First-principles data

crystal & symmetry & system & theory & remark & result \\
\hline
calcium-doped wurtzite Zn0.67Mg0.33O (4.17% of cation sites) & - & stress-free, one quasi-random Zn30Mg16Ca2O48 cell & r2SCAN+rVV10 & - & mean Z*⊥(O), perpendicular to c -1.98 e; average Born effective charge of O along the c axis -2.03 e \\
HfO2:Sr (3.12 cat%) in the monoclinic P21/c phase with compensating V_O on 1.56% of sites & - & clamped to the polar phase's (111) plane at +3% biaxial strain, in its own lowest orientation, one quasi-random Hf31SrO63 cell & DFT-r2SCAN & not checked against measurements & shortest cell edge in the pseudocubic setting 4.986 Å; second-longest pseudocubic lattice parameter 5.166 Å; longest pseudocubic lattice constant 5.336 Å \\
polar orthorhombic ZrO2 (space group 29) with cation-site Ba at 3.12% and compensating O vacancies on 1.56% of the O sublattice & - & clamped to the polar phase's (111) plane at +2% biaxial strain, in its own lowest orientation, one quasi-random Zr31BaO63 cell & r2SCAN+rVV10 & not checked against measurements & shortest cell edge in the pseudocubic setting 5.104 Å; second-longest pseudocubic lattice parameter 5.141 Å; longest pseudocubic lattice constant 5.339 Å \\
Ir grown pseudomorphically on Al(110) & - & - & rev-vdW-DF2 & the same calculation in r2SCAN+rVV10 missed its lab check on wetting; the first layer mixes with or tears the substrate; a form with a torn or sheared substrate is lower & energy per atom to add ML 3, referenced to strain-free bulk metal -0.21 eV; energy to add 2 monolayers together from the unstrained bulk metal, per cell with one atom in each 0.41 eV \\
beta-trisilicon tetranitride & - & Rh interstitial, in its lowest form at each charge & DD-r2SCAN & not checked against measurements & acceptor ionization energy (0/-1) 4.66 eV; dε(0/-1)/dP, referenced to the VBM -3 meV/GPa; rate of change with pressure of EC − ET for the (0/-1) level 17 meV/GPa \\
Ti solute at the Σ19(116)[1-10] symmetric tilt GB in bcc Mo & - & substituting for Mo, 1.63 solute atoms per nm² & LAK + Landauer transport & the same calculation in r2SCAN missed its lab check on pure metals' clean boundaries; may not be converged & solute-induced increase in specific grain boundary resistance -0.024 fΩ m²; ASR (area-specific resistance) 0.873 fΩ m²; average reflection probability R 51.0 %; G/A (Landauer) 0.5838 ×10¹⁵ S/m² \\
second intermediate in the aqueous cleavage of the Si-Si bond of SiH2(OH)-SiF3 (a cluster model of silicon) by OH⁻ & - & 3 further explicit waters, etchant at 1 mol/L, associative path; at this point: with the bond broken and a new group on the center & ωB97M-V/SMD//B3LYP-D4 & - & IAO partial charge of the central Si 1.37 e; IAO partial charge of the leaving silicon atom 1.05 e \\
cobalt disilicide & No. 225 & Co-site C & RPBE & not checked against measurements & relative formation energy of C (most stable site = 0) under extreme Co-rich conditions, at which a native defect forms at no energy cost 0.00 eV; relative formation energy of C (most stable site = 0) under extreme Si-rich conditions, at which a native defect forms at no energy cost 0.00 eV; ΔEf relative to the most stable C site (midpoint chemical potentials) 0.00 eV \\
SiCl on Si-terminated tetragonal MoSi2(112) with 14.5 preadsorbed O atoms per nm² & - & 1.24 nm² cell & r2SCAN+rVV10//rev-vdW-DF2 & the same calculation in rev-vdW-DF2 missed its lab check on clean surfaces; the surface itself rearranges; the layer rearranges into a higher form than its reference, and a lower one may exist; the layer has a lower arrangement that the search missed; may include a further rebuilding of the surface & formation energy relative to SiH4(g), HCl(g) and H2(g) -0.22 eV; change in adsorption energy relative to the clean surface (positive = weaker binding) 0.91 eV \\
substrate-free HfO2 film 6 cation layers thick, cut parallel to the (112) plane of the tetragonal P42/nmc crystal & - & indexed on a 3.6 × 3.6 × 5.2 Å cell, bare, held to its symmetry & LDA on r2SCAN+rVV10 geometries & not checked against measurements; keeps its phase only while its symmetry is held & surface energy (mean of both faces) 1.9 J/m^2; energy difference E − Em (m: bulk monoclinic P21/c phase) 833.0 meV per cation; absolute value of the vacuum-level discontinuity across the film 0.00 eV \\
In3AlAs4 & P-43m & Y on Al's site, an ordered alloy, with the pure elements as reservoirs & DFT-HSE06 & a hybrid suits this metal reservoir poorly; not checked against measurements & E_form (EF at midgap) -0.69 eV; ground-state defect charge for EF − EV = Eg/2 0.00 e; formation energy E_f of the defect with charge 0 for a Fermi level at the top of the valence band -0.69 eV \\
a-InGaZnO (In:Ga:Zn = 2:2:1) & - & In atom (bonded to 4 O; 2.52 Å from the defect) at interstitial H (charge -1; as H on metal; nearest metals Ga at 1.6 Å, In at 2.5 Å, Zn at 3.3 Å, Zn at 3.3 Å and In at 3.3 Å) & HSE06 on r2SCAN geometries & such values missed their lab check, which had only other elements; a learned potential made the glass; usually not the lowest form at this charge; the sign means little, as η is near 1 & QCC C_Q for In-115 -249 MHz \\